Simulation summary

crystal & system & functional & remark & ¹⁷O QCC (C_Q) [MHz] \\
\hline
amorphous InGaZnO4 (cooled at 270 K/ps) & O atom (bonded to 4 In at 2.18 to 2.27 Å), defect-free, quenched sample 8 & r2SCAN with semicore states & such values missed their lab check; a learned potential made the glass & -1.99 \\